Computed values

1. InSe (indium monoselenide) in C2/m, no. 12: HSE06 with spin-orbit coupling difference between the direct and fundamental band gaps (HSE06+SOC) 0.01 eV, E<sub>g</sub>(HSE06) − E<sub>g</sub>(HSE06+SOC) 0.01 eV
2. Ag3VTe4 in P-43m: HSE06 with spin-orbit coupling difference between the direct and fundamental band gaps (HSE06+SOC) 0.25 eV, E<sub>g</sub>(HSE06) − E<sub>g</sub>(HSE06+SOC) 0.11 eV
3. Ca<sub>2</sub>AuBi in P2<sub>1</sub>/m, no. 11: HSE06 with spin-orbit coupling difference between the direct and fundamental band gaps (HSE06+SOC) 0.41 eV, E<sub>g</sub>(HSE06) − E<sub>g</sub>(HSE06+SOC) 0.26 eV
4. CaPb<sub>2</sub>S<sub>3</sub> in Immm, no. 71: HSE06 with spin-orbit coupling difference between the direct and fundamental band gaps (HSE06+SOC) 0.00 eV, E<sub>g</sub>(HSE06) − E<sub>g</sub>(HSE06+SOC) 0.46 eV
5. chalcopyrite CdSiAs2 in I-42d: HSE06 with spin-orbit coupling difference between the direct and fundamental band gaps (HSE06+SOC) 0.00 eV, E<sub>g</sub>(HSE06) − E<sub>g</sub>(HSE06+SOC) 0.05 eV
6. Li<sub>2</sub>Pb<sub>2</sub>TeSe<sub>2</sub> in R-3m, no. 166: HSE06 with spin-orbit coupling difference between the direct and fundamental band gaps (HSE06+SOC) 0.00 eV, E<sub>g</sub>(HSE06) − E<sub>g</sub>(HSE06+SOC) 0.71 eV
7. Sr<sub>4</sub>Bi<sub>2</sub>O in P2<sub>1</sub>/c, no. 14: HSE06 with spin-orbit coupling difference between the direct and fundamental band gaps (HSE06+SOC) 0.00 eV, E<sub>g</sub>(HSE06) − E<sub>g</sub>(HSE06+SOC) 0.44 eV
8. AgZnGaTe<sub>3</sub> in Cm, no. 8: HSE06 with spin-orbit coupling difference between the direct and fundamental band gaps (HSE06+SOC) 0.00 eV, E<sub>g</sub>(HSE06) − E<sub>g</sub>(HSE06+SOC) 0.15 eV
9. AgBiO<sub>2</sub> in R-3m, no. 166: HSE06 with spin-orbit coupling difference between the direct and fundamental band gaps (HSE06+SOC) 1.36 eV, E<sub>g</sub>(HSE06) − E<sub>g</sub>(HSE06+SOC) 0.39 eV
10. CuHgAlSe<sub>3</sub> in C222<sub>1</sub>, no. 20: HSE06 with spin-orbit coupling difference between the direct and fundamental band gaps (HSE06+SOC) 0.00 eV, E<sub>g</sub>(HSE06) − E<sub>g</sub>(HSE06+SOC) 0.07 eV
11. Sc3SbSe6 in C2/m: HSE06 with spin-orbit coupling difference between the direct and fundamental band gaps (HSE06+SOC) 0.22 eV, E<sub>g</sub>(HSE06) − E<sub>g</sub>(HSE06+SOC) 0.07 eV
12. HgBe2Te3 in Imm2: HSE06 with spin-orbit coupling difference between the direct and fundamental band gaps (HSE06+SOC) 0.42 eV, E<sub>g</sub>(HSE06) − E<sub>g</sub>(HSE06+SOC) 0.22 eV
13. In<sub>2</sub>BiP in I-42d, no. 122: HSE06 with spin-orbit coupling difference between the direct and fundamental band gaps (HSE06+SOC) 0.04 eV, E<sub>g</sub>(HSE06) − E<sub>g</sub>(HSE06+SOC) -0.06 eV
14. K<sub>5</sub>In<sub>4</sub>Br<sub>9</sub> in I4/mmm, no. 139: HSE06 with spin-orbit coupling difference between the direct and fundamental band gaps (HSE06+SOC) 0.00 eV, E<sub>g</sub>(HSE06) − E<sub>g</sub>(HSE06+SOC) 0.04 eV
15. Ga2O3 in Pnma: HSE06 with spin-orbit coupling difference between the direct and fundamental band gaps (HSE06+SOC) 0.00 eV, E<sub>g</sub>(HSE06) − E<sub>g</sub>(HSE06+SOC) 0.00 eV
16. CuGa<sub>4</sub>As<sub>3</sub>Te<sub>2</sub> in I-4m2, no. 119: HSE06 with spin-orbit coupling difference between the direct and fundamental band gaps (HSE06+SOC) 0.00 eV, E<sub>g</sub>(HSE06) − E<sub>g</sub>(HSE06+SOC) 0.17 eV
17. GeSiP<sub>2</sub> in R3m, no. 160: HSE06 with spin-orbit coupling difference between the direct and fundamental band gaps (HSE06+SOC) 1.52 eV, E<sub>g</sub>(HSE06) − E<sub>g</sub>(HSE06+SOC) 0.00 eV
18. Ca<sub>5</sub>Bi<sub>2</sub>O<sub>2</sub> in Imma, no. 74: HSE06 with spin-orbit coupling difference between the direct and fundamental band gaps (HSE06+SOC) 0.00 eV, E<sub>g</sub>(HSE06) − E<sub>g</sub>(HSE06+SOC) 0.46 eV
19. Hg<sub>2</sub>Be<sub>2</sub>AuAlTe<sub>6</sub> in C2, no. 5: HSE06 with spin-orbit coupling difference between the direct and fundamental band gaps (HSE06+SOC) 0.00 eV, E<sub>g</sub>(HSE06) − E<sub>g</sub>(HSE06+SOC) 0.23 eV
20. Zn<sub>3</sub>BeTe<sub>4</sub> in P6<sub>3</sub>mc, no. 186: HSE06 with spin-orbit coupling difference between the direct and fundamental band gaps (HSE06+SOC) 0.00 eV, E<sub>g</sub>(HSE06) − E<sub>g</sub>(HSE06+SOC) 0.32 eV
21. Rb<sub>2</sub>PbS<sub>3</sub> in C2/m, no. 12: HSE06 with spin-orbit coupling difference between the direct and fundamental band gaps (HSE06+SOC) 0.00 eV, E<sub>g</sub>(HSE06) − E<sub>g</sub>(HSE06+SOC) -0.01 eV
22. PdSiS in Pca2<sub>1</sub>, no. 29: HSE06 with spin-orbit coupling difference between the direct and fundamental band gaps (HSE06+SOC) 0.42 eV, E<sub>g</sub>(HSE06) − E<sub>g</sub>(HSE06+SOC) 0.02 eV
23. Ca4Sn3Te7 in I4/mmm: HSE06 with spin-orbit coupling difference between the direct and fundamental band gaps (HSE06+SOC) 0.00 eV, E<sub>g</sub>(HSE06) − E<sub>g</sub>(HSE06+SOC) 0.16 eV
24. Pb<sub>5</sub>O<sub>6</sub> in R3c, no. 161: HSE06 with spin-orbit coupling difference between the direct and fundamental band gaps (HSE06+SOC) 0.00 eV, E<sub>g</sub>(HSE06) − E<sub>g</sub>(HSE06+SOC) 0.12 eV